Simulation summary

When the reaction Co* + 2 Cl* + 2 N2H4(g) → CoCl2(N2H4)2(g) at the added Co atom (originally bonded to 4 Cl) on CoCl$_{2}$(10$\bar{1}$4) with an extra CoCl$_{2}$ formula unit (1.49 nm² supercell) is calculated with RPBE//r2SCAN+rVV10 (remark: not checked against measurements; another spin state is close in energy; its electronic state is in doubt), the ΔE$_{rxn}$ per atom removed (overall reaction) is -1.39 eV. We ran r2SCAN on r2SCAN+rVV10 geometries on a free-standing (100) film of 6 cation layers cut from polar orthorhombic (Pca21) HfO2 (polar axis c, with 2 HCl taken up on each face per 25 Å² cell) (remark: not checked against measurements; the bare film is only metastable) and found that its energy of adsorption on the initially bare film, per HCl (negative when energetically favoured) is -1.313 eV. When the AlH(CH₃)₂ + RuCl₄ → AlH(CH₃)₂Cl + RuCl₃ reaction with all species adsorbed on Al/Ru-terminated RuAl(110) is calculated with RPBE//rev-vdW-DF2 (remark: this method puts whole depositions too far uphill), the ΔE of reaction with adsorbates at infinite separation is 1.02 eV. When one P atom on free-standing monolayer 1H-WSe$_{2}$ lacking two Se atoms, one from each face and as near each other as possible is calculated with rev-vdW-DF2 on r2SCAN+rVV10 geometries (remark: r2SCAN+rVV10 missed the one such barrier measured; bonds of the sheet break open; only between two bound sites, not for getting free; leaving the opening costs more; partly strain, at r2SCAN+rVV10's lattice constant), the energy barrier for passing through the sheet from the landing site is 1.35 eV. We ran a collision-limit estimate on ωB97M-V//PBE0-D3(BJ) on the gas-phase reaction TaF5(NH3) → TaF5 + NH3 (remark: not checked against measurements) and found that its upper bound on log10(k∞/s⁻¹) at 200 °C is 2.7, its upper bound on log10(k∞/s⁻¹) at 300 °C is 5.1 and its upper bound on log10(k∞/s⁻¹) at 400 °C is 6.8. When the band of the rock of CH2 bonded to C and Ir (mixed with the rock of CH3 bonded to C; one mode per cell) at the reacting site before the step ZnEt* → Zn* + Et* (earlier: ZnEt2 dissociates at its bond to Et) on bare Ir(111) (1.0 nm² cell) is calculated with r2SCAN+rVV10 (remark: noisy force constants), the weight of the assigned motion in the band is 74 %. We ran DD-PBE0 on a V_O filled by one H in amorphous In-Si-O, In:Si = 14:1 (E$_{F}$ at the CBM, chemical potentials referenced to ½O$_{2}$ and ½H$_{2}$) (remark: a learned potential made the glass; not checked against measurements) and found that its σ of the defect formation energy E^f over all sampled sites for q = +1 is 0.49 eV. We ran RPBE on V diffusion along the (10-12)[1-210] symmetric tilt grain boundary in hcp Ru (remark: the same calculation in r2SCAN missed its lab check) and found that its solute segregation energy from the preferred site in bulk ruthenium (negative for binding) is -0.36 eV. When the etch step (*O)2SiF2 + HCl(g) + NH3(g) → (*O)SiClF2 + *OH + NH3(g) (HCl breaking the Si-O back bond, with NH3 as the proton's relay; once the site has reacted with 1 HF) on amorphous SiO$_{2}$ surface with a coverage of 4.1 OH/nm² (1.45 nm² slab cell, reaction at the Si with starting bonds of 1.57 and 1.58 Å to F and 1.60 and 1.61 Å to O, of which the 1.61 Å one is cleaved) is calculated with HSE06-D3(BJ)//r2SCAN+rVV10 (remark: not checked against measurements; one patch of a glass that a learned potential made; one site of one small amorphous model; the surface is metastable, as it has a lower form), the reaction energy from separated reactants to separated products is -0.08 eV. We ran r2SCAN + one-dimensional multiphonon theory with HSE06 coupling on the Te$_\text{Si}$-Sn$_\text{Si}$ associate in diamond cubic Si (overall spin moment 1 μB when the defect charge is +1, 0 μB when it is 0) (remark: depends on the cell's size; other routes probably dominate; such values missed their lab check badly, and real capture can be far faster) and found that its direct multiphonon-emission cross section for conduction-band electron capture at 300 K, q = +1 is 8.4e-15 cm². We ran PBEsol ΔSCF on r2SCAN geometries on Sc on Si's site next to interstitial F in 4H-SiC (P63mc) (4H polytype, charge 0, on the C site with 4 Si at 1.89 Å and the Si site with 4 C at 1.88 to 1.89 Å, atom: C with 1 F at 1.43 Å and 3 Si at 1.87 Å, 1.4 Å from the defect) (remark: such values missed their lab check) and found that its C 1s XPS chemical shift vs. the equivalent site in the defect-free crystal is 2.08 eV and its C 1s BE shift referenced to the mean over C sites in the pristine host is 2.10 eV. We ran harmonic transition-state theory on r2SCAN+rVV10//rev-vdW-DF2 on the reaction Rh(acac)(CO)2* → Rh(CH3C(O)CHC(CH2)O)(CO)2* + H* on Rh(211) precovered with 7.9 O per nm² (1.78 nm² cell, acac: acetylacetonate) (remark: the same calculation in rev-vdW-DF2 missed its lab check on clean surfaces' barriers; the layer rearranges into a higher form than its reference, and a lower one may exist; the slab's lower magnetic state isn't used; may be too fast, as any rise to the separated fragments isn't counted) and found that its decadic logarithm of the reactive sticking coefficient at 300 °C in the absence of blocking by the layer is 0.0. We ran DD-PBE0 on HSE06 geometries on the S$_\text{Ge}$-B$_\text{Ge}$ associate in alpha-Ge (at the measured lattice, charge 0, spin 1/2, about Cs symmetry, nucleus: S with 1 B at 2.01 Å and 2 Ge at 2.46 Å, part of the defect, 2.96 Å from the atom with the most spin) (remark: the isotropic part lacks core polarization) and found that its A$_{iso}$(³³S) is 119 MHz and its ³³S anisotropic hf interaction constant b (A$_{parallel}$ = a$_{iso}$ + 2b) is 8.57 MHz. When a freestanding 0.62-nm-thick (110)-oriented thin film of CoSi (P2$_{1}$3, cubic) (N = 12 layers, Si-terminated both sides, cleaved 0.58 Å above the next mixed Co/Si layer, F coverage 3.7 nm⁻² (ordered, top face only)) is calculated with r2SCAN meta-GGA (remark: not checked against measurements; magnetic here, unlike the bulk, perhaps spuriously), the E$_{ads}$ per F atom (vs. ½ F$_{2}$, negative = exothermic, ZPE excluded) is -3.92 eV. When a Zn atom (bonded to 4 O and 1 H; to 5 O without the defect; 2.00 Å from the defect) at an O vacancy holding one H (charge -1; as H on metal; the missing O was bonded to 2 Ga and 1 Zn; nearest metals Ga at 1.7 Å, Zn at 2.0 Å, Ga at 2.5 Å, Zn at 3.0 Å and Ga at 3.1 Å) in amorphous gallium-zinc oxide (2:1 Ga:Zn) is calculated with r2SCAN meta-GGA (remark: such values missed their lab check; a learned potential made the glass; metals trap two of the electrons), the C_Q (e²qQ/h) of ⁶⁷Zn is 32.8 MHz and the quadrupole asymmetry parameter η is 0.51. We ran HSE06 hybrid DFT on the As$_\text{Ge}$-As$_\text{Ge}$ associate in rutile GeO$_{2}$ (P4$_{2}$/mnm, tetragonal) (ground-state configuration in each charge state) (remark: not checked against measurements) and found that its lowest eigenvalue of the elastic dipole tensor in charge state 0 (positive for lattice expansion) is 9.6 eV, its middle principal value of the elastic dipole tensor P$_{ij}$ at q = 0 (positive = expands the crystal) is 15.4 eV and its largest principal value of the elastic dipole tensor in charge state 0 (positive for lattice expansion) is 21.3 eV.